α-tantalum metal (001) surface, 10.0 Å thick layer by PET-OMat-S (machine-learned potential) => E_surf 2.50 J m⁻²; vs measured: Ta (bcc, Im-3m): mean surface energy = 2.8 J/m²